Calculated properties

Mn2O3Pr2Se2 (I4/mmm, #139) was studied in r2SCAN meta-GGA, where its occupation n_4p per Se atom equals 4.9 and its DOS-weighted average of E − E_VBM over occupied Se 4p states equals -3.12 eV.

Within r²SCAN+U, FeO9P3 (Cc, #9) is found to have an occupation n_3d per Fe atom of 5.5, a DOS-weighted average of E − E_VBM over occupied Fe 3d states of -5.63 eV, an occupation n_3p per P atom of 1.1, a DOS-weighted average of E − E_VBM over occupied P 3p states of -5.93 eV, an occupation n_2p per O atom of 5.1 and a DOS-weighted average of E − E_VBM over occupied O 2p states of -3.05 eV.

Within r2SCAN meta-GGA, AlFeS7Tb3 (P63, #173) is found to have an occupation n_5d per Tb atom of 1.8, an occupation n_3d per Fe atom of 6.4, a DOS-weighted average of E − E_VBM over occupied Fe 3d states of -3.24 eV, an occupation n_3p per Al atom of 1.6, an occupation n_3p per S atom of 4.8 and a DOS-weighted average of E − E_VBM over occupied S 3p states of -3.31 eV.

Within r2SCAN meta-GGA, Al4Ni15V (P4/mmm, #123) is found to have an occupation n_3d per V atom of 3.9, an occupied V 3d band center relative to the Fermi level of -2.88 eV, an occupation n_3d per Ni atom of 8.9, an occupied Ni 3d band center relative to the Fermi level of -2.11 eV, an occupation n_3p per Al atom of 2.4 and an occupied Al 3p band center relative to the Fermi level of -4.36 eV.

FeTe6Ti3 (R-3, #148) was studied in r2SCAN meta-GGA, where its occupation n_3d per Fe atom equals 6.6, its occupied Fe 3d band center relative to the Fermi level equals -3.69 eV, its occupation n_3d per Ti atom equals 2.9, its occupied Ti 3d band center relative to the Fermi level equals -2.30 eV, its occupation n_5s per Te atom equals 1.8 and its occupied Te 5s band center relative to the Fermi level equals -11.68 eV.

NbRuZn4 (F-43m, #216) was studied in r2SCAN meta-GGA, where its occupation n_4d per Nb atom equals 4.8, its occupied Nb 4d band center relative to the Fermi level equals -2.59 eV, its occupation n_4d per Ru atom equals 7.7, its occupied Ru 4d band center relative to the Fermi level equals -2.58 eV, its occupation n_3d per Zn atom equals 9.9 and its occupied Zn 3d band center relative to the Fermi level equals -8.11 eV.

CCs2O3 (Pnma, #62) was studied in r2SCAN meta-GGA, where its occupation n_5p per Cs atom equals 5.9, its DOS-weighted average of E − E_VBM over occupied Cs 5p states equals -7.48 eV, its occupation n_2p per C atom equals 1.4, its DOS-weighted average of E − E_VBM over occupied C 2p states equals -5.50 eV, its occupation n_2p per O atom equals 4.9 and its DOS-weighted average of E − E_VBM over occupied O 2p states equals -2.76 eV.

Li4MnNb2O12W (P1, #1) was studied in r²SCAN+U, where its occupation n_2p per O atom equals 4.9 and its DOS-weighted average of E − E_VBM over occupied O 2p states equals -2.37 eV.

Within r2SCAN meta-GGA, CsAl3P6O20 (Aea2) is found to have an occupation n_2p per O atom of 5.1 and a DOS-weighted average of E − E_VBM over occupied O 2p states of -2.99 eV.

Within r2SCAN meta-GGA, AuPd6Te (Fm-3m, #225) is found to have an occupation n_4d per Pd atom of 9.4, an occupied Pd 4d band center relative to the Fermi level of -2.48 eV, an occupation n_5d per Au atom of 9.7, an occupied Au 5d band center relative to the Fermi level of -4.16 eV, an occupation n_5s per Te atom of 1.7 and an occupied Te 5s band center relative to the Fermi level of -12.67 eV.

Within r²SCAN+rVV10, MFM-300(In) (C16H8In2O10) is found to have an occupation n_5s per In atom of 0.5, a DOS-weighted average of E − E_VBM over occupied In 5s states of -6.65 eV, an occupation n_5p per In atom of 0.8, a DOS-weighted average of E − E_VBM over occupied In 5p states of -5.27 eV, an occupation n_1s per H atom of 0.6 and a DOS-weighted average of E − E_VBM over occupied H 1s states of -5.43 eV.

RhSn2Y (Cmcm, #63) was studied in r2SCAN meta-GGA, where its occupation n_4d per Y atom equals 2.1, its occupied Y 4d band center relative to the Fermi level equals -2.70 eV, its occupation n_4d per Rh atom equals 8.5, its occupied Rh 4d band center relative to the Fermi level equals -2.75 eV, its occupation n_5s per Sn atom equals 1.3 and its occupied Sn 5s band center relative to the Fermi level equals -8.06 eV.